Computed values

optB88-vdW//r2SCAN+rVV10 predicts that MoOF4 adsorbed on a full inhibitor layer of bis(dimethylamino)dimethylsilane (bound by SiMe2(NMe2)2 → SiC4H12N* + C2H6N*; 1.1 per nm²) on bare TiN(100) (1.78 nm² cell) (remark: not checked against measurements; its electronic state is in doubt) has an adsorption energy of the intact molecule, negative when bound of -4.51 eV.
optB88-vdW//r2SCAN+rVV10 gives HfCl4 adsorbed on a full inhibitor layer of bis(dimethylamino)dimethylsilane (bound by SiMe2(NMe2)2 → SiC4H12N* + C2H6N*; 1.3 per nm²) on clean C54-TiSi$_2$(001) (1.57 nm² cell) (remark: not checked against measurements; it binds more strongly between the inhibitors; the slab has a lower form) an adsorption energy of the intact molecule, negative when bound of -0.49 eV.
r2SCAN+rVV10 predicts that bis(2,4-dimethylpentadienyl)ruthenium adsorbed on pristine Mo(110) (1.12 nm² cell) (remark: the adsorbed molecule has a nearly broken bond) has an adsorption energy of the intact molecule, negative when bound of -4.78 eV.
rev-vdW-DF2//r2SCAN+rVV10 gives AlCl3 adsorbed on a full inhibitor layer of (dimethylamino)trimethylsilane (bound by SiMe3(NMe2) + H* → SiC3H9* + C2H7N; 2.8 per nm²) on a-SiO$_2$ slab with 4.1 surface OH per nm² (1.45 nm² cell) (remark: not checked against measurements; one patch of a glass that a learned potential made; the slab has a lower form) an adsorption energy of the intact molecule, negative when bound of -0.71 eV.
rev-vdW-DF2//r2SCAN+rVV10 predicts that Mo(CO)6 adsorbed on a full inhibitor layer of isopropanol (bound by iPrOH → C3H7O* + ½ H2; 4.0 per nm²), less one molecule per cell, on pristine W(110) (1.48 nm² cell) (remark: not checked against measurements; it binds more strongly between the inhibitors) has an adsorption energy of the intact molecule, negative when bound of -0.26 eV.
optB88-vdW//r2SCAN+rVV10 gives bis(tert-butylimido)bis(dimethylamido)molybdenum adsorbed on a full inhibitor layer of aniline (bound by aniline + OH* → C6H6N* + H2O; 4.5 per nm²) on a-Al$_2$O$_3$ slab with 7.2 surface OH per nm² (1.11 nm² cell) (remark: not checked against measurements; crowded by its periodic images; one patch of a glass that a learned potential made; the slab has a lower form) an adsorption energy of the intact molecule, negative when bound of -1.11 eV.
ωB97M-V//r2SCAN+rVV10 predicts that MoF6 adsorbed on a-TiO$_2$ slab with 4.1 surface OH per nm² (1.46 nm² cell) (remark: not checked against measurements; one patch of a glass that a learned potential made) has an adsorption energy of the intact molecule, negative when bound of -0.97 eV.
rev-vdW-DF2//r2SCAN+rVV10 gives HCOOH adsorbed on pristine Cu(111) (0.88 nm² cell) (remark: this method missed its lab check on desorption) an adsorption energy of the intact molecule, negative when bound of -0.40 eV.
optB88-vdW//r2SCAN+rVV10 predicts that tetrakis(ethylmethylamido)hafnium adsorbed on a full inhibitor layer of (dimethylamino)trimethylsilane (bound by SiMe3(NMe2) → SiC5H14N* + ½ H2; 1.9 per nm²), less one molecule per cell, on pristine Ru(0001) (1.57 nm² cell) (remark: not checked against measurements; the inhibitors move aside, over an unknown barrier) has an adsorption energy of the intact molecule, negative when bound of -2.33 eV.
r2SCAN+rVV10 gives HfCl4 adsorbed on a full inhibitor layer of 2,2,6,6-tetramethyl-3,5-heptanedione (enol) (bound by Hthd + NH2* → C11H19O2* + NH3; 1.7 per nm²), less one molecule per cell, on NH$_2$/NH-terminated amorphous Si$_3$N$_4$ (4.3 NH$_2$/nm², 4.3 NH/nm²) (1.16 nm² cell) (remark: not checked against measurements; one patch of a glass that a learned potential made; the reference layer relaxed to a lower form; the slab has a lower form) an adsorption energy of the intact molecule, negative when bound of -1.95 eV.
HSE06-D3(BJ)//r2SCAN+rVV10 predicts that MoO2Cl2 adsorbed on 4H-SiC(0001) slab with every top-layer silicon atom terminated by one OH group (0.98 nm² cell) (remark: not checked against measurements; on the hexagonally stacked one of this polytype's two terraces) has an adsorption energy of the intact molecule, negative when bound of -0.51 eV.
ωB97M-V//r2SCAN+rVV10 predicts that MoOF4 adsorbed on AlN(0001) surface terminated by NH$_2$ on three quarters of the top Al and by NH$_3$ on the remaining quarter (1.00 nm² cell) (remark: not checked against measurements; includes a surface proton's move; the polar slab has an unscreened field) has an adsorption energy of the intact molecule, negative when bound of -0.94 eV.
rev-vdW-DF2//r2SCAN+rVV10 gives tetrakis(dimethylamido)hafnium adsorbed on a full inhibitor layer of butanethiol (bound by BuSH + OH* → C4H9S* + H2O; 3.1 per nm²) on a-Ta$_2$O$_5$ slab with 4.7 surface OH per nm² (1.27 nm² cell) (remark: not checked against measurements; one patch of a glass that a learned potential made; the slab has a lower form) an adsorption energy of the intact molecule, negative when bound of -1.19 eV.
rev-vdW-DF2//r2SCAN+rVV10 gives tetrakis(dimethylamido)hafnium adsorbed on a full inhibitor layer of ethanethiol (bound by EtSH + OH* → C2H5S* + H2O; 3.3 per nm²) on a-HfO$_2$ slab with 6.7 surface OH per nm² (1.19 nm² cell) (remark: not checked against measurements; one patch of a glass that a learned potential made) an adsorption energy of the intact molecule, negative when bound of -0.68 eV.
r2SCAN+rVV10 gives bis(tert-butylimido)bis(dimethylamido)molybdenum adsorbed on model native oxide of Cu: Cu$_2$O(100), bridging OH coverage 5.6 per nm² (1.43 nm² cell) (remark: not checked against measurements) an adsorption energy of the intact molecule, negative when bound of -1.35 eV.